- Hf2Mo3Cr (No. 166), Cu_Cr center, site fraction 1/4: DFT-r2SCAN density of states within about 0.4 eV of the Fermi level 0.702 states/eV per atom
- Hf2IrSi2 (P4/mbm): DFT-HSE06 density of states within about 0.4 eV of the Fermi level 0.250 states/eV per atom
- Heusler MnCo2Si: HISS density of states within about 0.4 eV of the Fermi level 0.365 states/eV per atom, spin polarisation near the Fermi level -21.21 %, largest spin moment on one atom 3.651 μB; vs measured: ordered moment = 3.57 μB (Heusler, for Mn)
- Ti10NiSnSb4 (C2), neutral Ti-on-Sb antisite, 32-atom cell: DFT-PBEsol density of states within about 0.4 eV of the Fermi level 1.095 states/eV per atom
- ScZr4Se8 (No. 166), neutral V_Se center (4-fold site), 26-atom supercell: DFT-HSE06 density of states within about 0.4 eV of the Fermi level 0.337 states/eV per atom
- RhAl5 (No. 140), Ag_Rh center, dopant: Ag, 25%: MS-B86bl density of states within about 0.4 eV of the Fermi level 0.291 states/eV per atom
- Hf2Zr6CN7 (No. 2), Nb_Zr center (site 3 of 3), site fraction 1/12: AM05 density of states within about 0.4 eV of the Fermi level 0.304 states/eV per atom
- Pt3SSe3Te2 (No. 8), neutral Se_Te center (site 1 of 2), 27-atom supercell: r2SCAN+D3(BJ) density of states within about 0.4 eV of the Fermi level 0.216 states/eV per atom
- YSc2Hf3Ir6 (No. 71): HSE12s density of states within about 0.4 eV of the Fermi level 0.335 states/eV per atom, energy of mixing from ScHfIr2 and YHfIr2 in the I4/mmm structure 3.909 meV/atom
- SrPd2Ga (No. 12), Zn_Ga center (site 2 of 2), site fraction 1/9: DFT-PBEsol density of states within about 0.4 eV of the Fermi level 0.385 states/eV per atom
- Ba2Mn2AlIn5 (No. 139): PBEsol+SOC (remark: not the ground state) density of states within about 0.4 eV of the Fermi level 0.575 states/eV per atom, largest spin moment on one atom 1.894 μB, largest orbital moment on one atom, in size 0.021 μB
- Au6AgSn5 (Pm), Zn substituting for Ag, 1 in 4: DFT-r2SCAN density of states within about 0.4 eV of the Fermi level 0.343 states/eV per atom
- Y2Cu3InGa4 (No. 21), Sn_Ga center (site 1 of 3), site fraction 1/12: DFT-r2SCAN density of states within about 0.4 eV of the Fermi level 0.320 states/eV per atom
- Y3SeS2 (P-3m1), neutral Se vacancy, 24-atom cell: LAK density of states within about 0.4 eV of the Fermi level 0.480 states/eV per atom
- Fe5CoGe6 (No. 10), neutral Fe_Ge center (next to 6 Fe), 24-atom supercell: DFT-HSE06 density of states within about 0.4 eV of the Fermi level 0.315 states/eV per atom, spin polarisation near the Fermi level 0.96 %, net spin moment of the cell 32.58 μB, largest spin moment on one atom 3.331 μB
- Ru5Ni3Ir3Co (No. 44): DFT-r2SCAN density of states within about 0.4 eV of the Fermi level 1.114 states/eV per atom, spin polarisation near the Fermi level -7.60 %, largest spin moment on one atom 1.970 μB, energy of mixing from Ru5Ir6Co and Ru5Ni6Co in the Immm structure -1.321 meV/atom
- BaPd2SnSb (No. 129), neutral V_Sn center, 30-atom supercell: DFT-HSE06 density of states within about 0.4 eV of the Fermi level 0.487 states/eV per atom
- ordered MgIn0.8Ga0.2 (No. 123), Pb_In center (site 2 of 2), site fraction 1/16: DFT-PBEsol (remark: doubtful) density of states within about 0.4 eV of the Fermi level 0.372 states/eV per atom
- gamma-VH2 (Fm-3m), W substituting for V, 1 in 16: HSE12 density of states within about 0.4 eV of the Fermi level 0.370 states/eV per atom
- TiNi2Te3 (No. 11), Hf_Ti center, site fraction 1/4: MVS density of states within about 0.4 eV of the Fermi level 0.797 states/eV per atom
- TiVGe (P4/nmm): DFT-r2SCAN density of states within about 0.4 eV of the Fermi level 0.568 states/eV per atom
- PdIn (No. 221), Pt_In center, site fraction 1/16: DFT-HSE06 density of states within about 0.4 eV of the Fermi level 0.289 states/eV per atom
- ScAsTe (P4/nmm), neutral Sc interstitial, 24-atom cell: DFT-r2SCAN density of states within about 0.4 eV of the Fermi level 0.154 states/eV per atom
- La2Rh3CuGa4 (P-4m2): DFT-PBEsol density of states within about 0.4 eV of the Fermi level 0.715 states/eV per atom, shear modulus (Hill average) 12.36 GPa, Young's modulus (Hill average) 35.85 GPa, elastic constant C11 142.5 GPa, elastic constant C12 95.00 GPa, elastic constant C13 113.6 GPa
- CaYPd8B2 (P-31m), neutral Y-on-Pd antisite (13-fold site), 36-atom cell: DFT-HSE06 density of states within about 0.4 eV of the Fermi level 0.285 states/eV per atom
- Pt9AuCu2 (No. 123), neutral V_Pt center (site 2 of 4), 48-atom supercell: SOGGA density of states within about 0.4 eV of the Fermi level 0.983 states/eV per atom
- MgCu2-type TbAl2: DFT-r2SCAN density of states within about 0.4 eV of the Fermi level 1.603 states/eV per atom, spin polarisation near the Fermi level -74.35 %, largest spin moment on one atom 6.244 μB
- Ti2Pt2S3Se5 (Pm), neutral S vacancy (site 1 of 3), 24-atom cell: rVV10 density of states within about 0.4 eV of the Fermi level 0.442 states/eV per atom
- VSi2 (No. 139), neutral antisite vanadium on the Si sublattice, 27-atom supercell: DFT-PBEsol density of states within about 0.4 eV of the Fermi level 0.490 states/eV per atom
- HfTa2Nb3N6 (No. 187), Ti_Ta center, site fraction 1/8: r2SCAN+D3(BJ) density of states within about 0.4 eV of the Fermi level 0.223 states/eV per atom
- TaAg2Pt2 (No. 8): DFT-HSE06 density of states within about 0.4 eV of the Fermi level 0.298 states/eV per atom, energy of mixing from TaAg4 and TaPt4 in the I4/m structure -182.7 meV/atom
- Pt4NiCo5 (Cmmm): r2SCAN+rVV10 density of states within about 0.4 eV of the Fermi level 0.813 states/eV per atom, spin polarisation near the Fermi level -61.75 %, largest spin moment on one atom 2.140 μB